Simulation summary

## CoCp2 adsorbed on bare Mo(110), coverage 0.89 per nm², intact
r²SCAN+rVV10 results
remark: partly dissociated, with a bond stretched by over 18%
minimum Co-Mo distance between adsorbate Co and surface Mo: 2.53 angstrom
minimum C-Mo distance between adsorbate C and surface Mo: 2.22 angstrom
minimum H-Mo distance between adsorbate H and surface Mo: 1.95 angstrom
maximum adsorption-induced Co–C bond length change: 1.501 angstrom
maximum adsorption-induced C–H bond length change: 0.115 angstrom
largest-magnitude change in C-C bond length on adsorption (signed): 0.105 angstrom